DFT results

PtNi3Cu2 (P-3m1)
functional: DFT (PBEsol)
elastic stiffness constant C13: 133.2 GPa
elastic stiffness constant C33: 372.7 GPa
elastic stiffness constant C44: 69.08 GPa
maximum spin magnetic moment on a single atom: 0.453 μ_B
Poisson's ratio νH in the Hill approximation: 0.322
longitudinal sound velocity vl (polycrystalline): 5.215 km/s

Mg2LaTaO6 (R3)
functional: DFT (PBEsol)
elastic stiffness constant C13: 67.59 GPa
elastic stiffness constant C33: 187.8 GPa
elastic stiffness constant C44: 56.82 GPa
Poisson's ratio νH in the Hill approximation: 0.284
longitudinal sound velocity vl (polycrystalline): 5.713 km/s
transverse acoustic velocity vT in polycrystalline form: 3.136 km/s

MoNi4 (R-3m), using the MoPd4 cell parameters
functional: DFT (PBEsol)
elastic stiffness constant C13: -12.60 GPa
elastic stiffness constant C33: 66.92 GPa
elastic stiffness constant C44: 32.25 GPa
maximum spin magnetic moment on a single atom: 0.707 μ_B
Poisson's ratio νH in the Hill approximation: 0.257
longitudinal sound velocity vl (polycrystalline): 2.687 km/s

AuAlS2 (P42/m)
functional: WC
remark: doubtful: it relaxed to a cell whose proportions differ from the given one's by over 8%
elastic stiffness constant C13: 11.02 GPa
elastic stiffness constant C33: 80.63 GPa
elastic stiffness constant C44: 6.76 GPa
Poisson's ratio νH in the Hill approximation: 0.301
longitudinal sound velocity vl (polycrystalline): 2.677 km/s
transverse acoustic velocity vT in polycrystalline form: 1.428 km/s

GaB2NP2 (P3m1)
functional: hybrid DFT (HSE06)
elastic stiffness constant C13: 55.60 GPa
elastic stiffness constant C33: 425.6 GPa
elastic stiffness constant C44: 116.8 GPa
Poisson's ratio νH in the Hill approximation: 0.179
empirically predicted hardness HV: 21.43 GPa
longitudinal sound velocity vl (polycrystalline): 9.585 km/s

Mg2CuScS4 (I-42m)
functional: DFT (r2SCAN)
elastic stiffness constant C13: 59.71 GPa
elastic stiffness constant C33: 83.87 GPa
elastic stiffness constant C44: 27.97 GPa
Poisson's ratio νH in the Hill approximation: 0.370
longitudinal sound velocity vl (polycrystalline): 5.796 km/s
transverse acoustic velocity vT in polycrystalline form: 2.630 km/s

Cr3AlN2 (P63/mmc), using the Ti3AlN2 cell parameters
functional: DFT (PBEsol)
elastic stiffness constant C13: 33.50 GPa
elastic stiffness constant C33: 181.2 GPa
elastic stiffness constant C44: 43.39 GPa
maximum spin magnetic moment on a single atom: 2.108 μ_B
Poisson's ratio νH in the Hill approximation: 0.144
longitudinal sound velocity vl (polycrystalline): 5.016 km/s

ScAgO2 (P63/mmc)
functional: DFT (r2SCAN)
elastic stiffness constant C13: 84.16 GPa
elastic stiffness constant C33: 353.8 GPa
elastic stiffness constant C44: 10.84 GPa
Poisson's ratio νH in the Hill approximation: 0.369

Sc2FeCo3 (R-3m)
functional: DFT (r2SCAN)
elastic stiffness constant C13: 90.99 GPa
elastic stiffness constant C33: 234.9 GPa
elastic stiffness constant C44: 40.31 GPa
maximum spin magnetic moment on a single atom: 2.619 μ_B
Poisson's ratio νH in the Hill approximation: 0.362
longitudinal sound velocity vl (polycrystalline): 5.501 km/s

LiBSe2 (I-42d)
functional: DFT (PBEsol)
elastic stiffness constant C13: 48.14 GPa
elastic stiffness constant C33: 64.61 GPa
elastic stiffness constant C44: 43.34 GPa
median optical transition energy: 5.754 eV
Poisson's ratio νH in the Hill approximation: 0.296
longitudinal sound velocity vl (polycrystalline): 4.763 km/s

HfAlGa2 (P4/mmm)
functional: DFT (PBEsol)
elastic stiffness constant C13: 83.50 GPa
elastic stiffness constant C33: 180.4 GPa
elastic stiffness constant C44: 55.00 GPa
Poisson's ratio νH in the Hill approximation: 0.325
longitudinal sound velocity vl (polycrystalline): 4.411 km/s
transverse acoustic velocity vT in polycrystalline form: 2.244 km/s

BaPbO2 (P4/mmm)
functional: HISS
elastic stiffness constant C13: 57.74 GPa
elastic stiffness constant C33: 169.5 GPa
elastic stiffness constant C44: 39.67 GPa
Poisson's ratio νH in the Hill approximation: 0.298
longitudinal sound velocity vl (polycrystalline): 4.285 km/s
transverse acoustic velocity vT in polycrystalline form: 2.299 km/s